Simulation summary

a free pair of neutral chromium and zinc atoms (lowest electronic state found, relative to the separate atoms) was studied in scalar-relativistic ωB97M-V (remark: not checked against measurements), where its V(r = 2 Å) equals 1.372 eV, its V(r = 2.2 Å) equals 0.390 eV and its V(r = 2.4 Å) equals -0.031 eV.
Within transition-state theory on HSE06-D3(BJ)//r2SCAN+rVV10, the reaction SiMe(NMe2)3 → SiC7H21N3(H)* (in which the surface's O-H bond parts, with what it took from the surface in brackets; SiMe(NMe2)3 = tris(dimethylamino)(methyl)silane) on amorphous SiO2 with 4.1 OH per nm² (1.45 nm² cell, gas at 10 Pa) (remark: r2SCAN+rVV10 missed its lab check on sticking probabilities; one patch of a glass that a learned potential made; the adsorbed and transition states count from slightly different forms of the surface; the reference surface relaxed to a lower form; the slab has a lower form) is found to have an activation energy of the reaction from the adsorbed state, from the local Arrhenius slope at 250 °C of 0.22 eV, a log10(k/s⁻¹) from the adsorbed state at 250 °C of 11.9 and a log10 of the site-normalised forward rate (s⁻¹) at 250 °C, reverse step neglected of 4.2.